Simulation summary

InGaSb2 (Cm), (010) surface, 5.7 Å film
functional: PBEsol
remark: doubtful
density of states within about 0.2 eV of the Fermi level: 0.388 states/eV per atom

triclinic sodium manganese dioxide (NaMnO2) (P-1)
functional: r2SCAN
theoretical widest gap near the Fermi level: 1.987 eV
theoretical gap between filled and empty levels: 1.987 eV

AlAs, (10-10) film, about 14 Å thick, with P for the outermost As
functional: LDA
mean distance to the nearest neighbour: 2.378 Å
height between the outermost atoms: 11.62 Å
distance from a replaced site to the nearest atom of the rest of the film: 2.248 Å

orthorhombic trititanium pentoxide (Ti3O5) (Cmcm), (001) surface, d_slab = 4.9 Å
functional: r2SCAN
remark: doubtful: it includes the strain energy of another functional's geometry
surface energy: 0.97 J/m²

monoclinic GeSc2SnTe5 (Cm)
functional: PET-MAD-S 1.6 (machine-learned potential)
formation energy: -0.82 eV per atom

cubic yttrium platinum antimonide (YPtSb) (F-43m), neutral platinum monovacancy (V_Pt), 24-atom cell, chemical potentials of the pure elements
functional: PBE
remark: doubtful: it includes the strain energy of another functional's geometry
formation energy: 1.38 eV

Mo2S3Se (Pmn21), neutral S vacancy (site 2 of 3), 24-atom cell, from the pure elements
functional: r²SCAN+rVV10
remark: doubtful: it includes the strain energy of another functional's geometry
formation energy: 3.27 eV

rhombohedral CrGaO3 (R3c), neutral antisite gallium on the chromium sublattice (Ga_Cr), supercell size: 40 atoms
functional: MS2
net spin moment of the cell: 21 μB
largest spin moment on one atom: 2.846 μB

trigonal AlN2Sc (P3m1), (11-20) surface, d_slab = 6.7 Å
functional: PBEsol
mean distance to the nearest neighbour: 1.888 Å
distance between the film's outermost nuclei: 5.221 Å
shortest distance between two atoms: 1.815 Å

BiSbTe3 (C2/m)
functional: PBE+D3(BJ)
lattice constant a: 20.21 Å
lattice constant b: 4.327 Å
lattice constant c: 7.506 Å
density: 7.277 g/cm³
mean distance to the nearest neighbour: 3.044 Å
β of the conventional cell: 97.07 °

monoclinic yttrium niobate (YNbO4) (P2/c)
functional: PBEsol
formation energy: -3.26 eV per atom

vacancy-ordered double perovskite rubidium hexachlorotitanate
functional: HSE06
theoretical widest gap near the Fermi level: 3.491 eV
theoretical gap between filled and empty levels: 3.491 eV

orthorhombic B4Co2Mo (Immm), (001) surface, d_slab = 6.2 Å
functional: LDA
surface energy: 2.93 J/m²

orthorhombic B2Co3Fe (Fmm2), iron-site manganese (Mn_Fe), substitution level 1/6
functional: PBE
lattice constant a: 4.217 Å
lattice constant b: 7.156 Å
lattice constant c: 7.022 Å
mean distance from the doped site to its 15 nearest neighbours: 2.481 Å
change in volume per atom: 0.164 %

monoclinic As5GaIn4 (Cm), neutral indium monovacancy (V_In) (site 1 of 4), 30-atom cell, chemical potentials of the pure elements
functional: PBEsol
remark: doubtful
formation energy: 3.02 eV

monoclinic Ge2N4Sn (Cc)
functional: PBE
mean distance from Sn to its 4 nearest neighbours: 2.032 Å

CSi5 (P-6m2), P substituting for Si (site 5 of 5), 1 in 30
functional: r2SCAN
lattice constant a: 3.581 Å
lattice constant c: 17.97 Å
mean distance from the doped site to its 4 nearest neighbours: 2.267 Å
change in volume per atom: -0.277 %

Ta5NbN6 (P-6), neutral Ta vacancy (site 3 of 4), 36-atom cell, from the pure elements
functional: PET-MAD-S 1.6 (machine-learned potential)
formation energy: 3.48 eV

tetragonal hafnium germanate (HfGeO4) (I-4m2), (100) surface, d_slab = 7.7 Å
functional: HSE06@PBE
theoretical band gap: 4.46 eV

monoclinic Al2O7Si2 (C2/c), (001) surface, d_slab = 8.8 Å
functional: r2SCAN
surface energy: 1.64 J/m²

orthorhombic HZO (HfZrO4) (Pban), hafnium-site indium (In_Hf), substitution level 1/4
functional: MACE-MPA-0+D3(BJ) (machine-learned potential)
substitution energy: 7.69 eV

trigonal AlCu2InO4 (P-3m1), copper-site magnesium (Mg_Cu), substitution level 1/8
functional: PBEsol
remark: doubtful
net spin moment of the cell: 0.125 μB
largest spin moment on one atom: 0.005 μB

CdPtF6 (R-3)
functional: HSE03
theoretical widest gap near the Fermi level: 3.911 eV
theoretical gap between filled and empty levels: 3.911 eV

chalcopyrite cadmium germanium phosphide, cadmium-site magnesium (Mg_Cd), substitution level 1/8
functional: PBEsol
substitution energy: -0.84 eV

trigonal Al2As3In (P3m1), (11-20) surface, d_slab = 8.2 Å
functional: PET-OMat-S (machine-learned potential)
surface energy: 0.56 J/m²

alpha-tin monosulfide
functional: PBE
formation energy: -0.46 eV per atom
experiment: formation enthalpy = -100 kJ/mol, or -0.518 eV/atom (298 K)

tetragonal AlGaMn2Sn2 (P4mm), neutral tin monovacancy (V_Sn) (next to 4 Al, 1 Ga and 4 Mn), 24-atom cell, chemical potentials of the pure elements
functional: SevenNet-l3i5 (machine-learned potential)
formation energy: 1.55 eV

GaAlS3 (C2/m), (010) surface, 5.4 Å film
functional: PBEsol
remark: doubtful: the cells may differ in a second way, such as a distortion that only some of them made, so their differences needn't come from the stated change
electron affinity: 4.18 eV

S3SeSn2, neutral antisite sulfur on the selenium sublattice (S_Se) in a sheet, supercell size: 36 atoms
functional: r2SCAN
theoretical widest gap near the Fermi level: 1.548 eV
theoretical gap between filled and empty levels: 1.548 eV

monoclinic GeN8Si2SnZr2 (Pm)
functional: LDA
remark: doubtful
hole mass (harmonic mean over directions): 1.596 m_e

cubic nickel disilicide (NiSi2) (Fm-3m)
functional: r2SCAN
density of states within about 0.2 eV of the Fermi level: 0.277 states/eV per atom
mean Fermi velocity: 6.845 10⁵ m/s

gallium(II) sulfide (GaS), sheet
functional: PBE
electron affinity: 3.94 eV